Calculated properties

According to TASK, interstitial H near the Al<sub>2</sub>O<sub>3</sub>/Al<sub>0.25</sub>Ga<sub>0.75</sub>N(0001) interface (5.1 Å into amorphous Al<sub>2</sub>O<sub>3</sub> from interface 1, Ga face (0001) of Al<sub>0.25</sub>Ga<sub>0.75</sub>N against Al<sub>2</sub>O<sub>3</sub>, bonded to 1 O at charge +1 and to 2 Al at charge -1) (remark: one site in one model; a metastable level in HSE06; the H stays a proton, with its electrons on the stack's own atoms; its depth differs with its charge; the same calculation in HSE06 missed its lab check) has a transition level above valence band of Al0.25Ga0.75N (0/-1) of 0.71 eV.
According to r2SCAN meta-GGA, an P atom on the Si site of a Si dangling bond backed by three N, near the interface of Si<sub>3</sub>N<sub>4</sub> on the polar faces of Al<sub>0.25</sub>Ga<sub>0.75</sub>N (a-Si<sub>3</sub>N<sub>4</sub>/Al<sub>0.25</sub>Ga<sub>0.75</sub>N(000-1) N-face, interface 2, 5.1 Å into the a-Si<sub>3</sub>N<sub>4</sub>) (remark: one site in one model; one charge is only metastable; the glass itself may hold the carrier; the same calculation in HSE06 missed its lab check) has a transition level above valence band of Al0.25Ga0.75N (-1/-2) of 3.21 eV.
At the HSE06 hybrid DFT level, an Al vacancy near the interface of SiO2 on the polar faces of Al0.25Ga0.75N (3.9 Å into the Al0.25Ga0.75N from interface 2, the N face, (000-1), of Al0.25Ga0.75N against SiO2, at a site bonded to 4 N) (remark: one site in one model; a metastable level; not converged with the cell's size; this method missed its lab check) shows a transition level above valence band of Al0.25Ga0.75N (-1/-2) of 1.64 eV, a transition level below conduction band of Al0.25Ga0.75N (-1/-2) of 2.08 eV, a transition level above valence band of amorphous SiO2 (-1/-2) of 2.57 eV and a transition level below conduction band of amorphous SiO2 (-1/-2) of 4.90 eV.